First-principles data

We ran DFT (PBEsol) on SiSn (P-6m2) and found that its bulk modulus K is 62 GPa.

We ran PET-OMat-S (machine-learned potential) on Ni (#139) and found that its bulk modulus K is 207 GPa. Experimentally, Ni (fcc, Fm-3m) has a bulk modulus of 176 GPa (polycrystal).

When lithium aluminum chromium sulfide (LiAlCr$_{4}$S$_{8}$) (#216) is calculated with MACE-MPA-0 (machine-learned potential), the bulk modulus K is 83 GPa.

We ran DFT (PBEsol) on Hg3SeTe2 (Imm2) (on the lattice of Cd3SeTe2) and found that its bulk modulus K is 49 GPa.

When Ga$_{2}$PAs (#160) (fixed In$_{2}$PAs cell) is calculated with PET-OMat-S+D3(BJ) (machine-learned potential), the bulk modulus K is 19 GPa.

When anti-Ruddlesden–Popper Ba4As2O (I4/mmm) is calculated with PET-OMat-S+D3(BJ) (machine-learned potential), the bulk modulus K is 41 GPa.

When Ge$_{5}$Si$_{7}$ (#156) is calculated with GFN1-xTB (tight binding), the bulk modulus K is 78 GPa.

We ran DFT (r2SCAN) on face-centered cubic Au and found that its bulk modulus K is 154 GPa. In experiments on it, the bulk modulus is 167 GPa (fcc, 298 K).

We ran DFT (r2SCAN) on K$_{3}$PS$_{2}$Se$_{2}$ (#42) and found that its bulk modulus K is 18 GPa.

We ran DFT (PBE) on thallium iodide (TlI) (#225) (remark: doubtful) and found that its bulk modulus K is 14 GPa. Experiment gives TlI (Cmcm) a bulk modulus of 17.1 GPa.

When Ti (Fm-3m) is calculated with SCAN, the bulk modulus K is 125 GPa. Experiment gives Ti (P63/mmc) a bulk modulus of 109.4 GPa (isothermal, piston-cylinder compression).

When cubic Laves phase SrAl$_{2}$ is calculated with MACE-MPA-0 (machine-learned potential), the bulk modulus K is 47 GPa.

When zirconium silver boride (ZrAg$_{3}$B$_{2}$) (#191) is calculated with PET-OMat-S (machine-learned potential), the bulk modulus K is 140 GPa.

We ran DFT (PBEsol) on Al$_{3}$PAsSb (#156) and found that its bulk modulus K is 67 GPa.

We ran DFT (r2SCAN) on rock-salt TaC (Fm-3m) and found that its bulk modulus K is 341 GPa. In the lab, TaC (Fm-3m) shows a bulk modulus of 330 GPa.

When Sn$_{2}$Ge$_{3}$SiN$_{8}$ (#8) is calculated with PET-OMAD-S (machine-learned potential), the bulk modulus K is 211 GPa.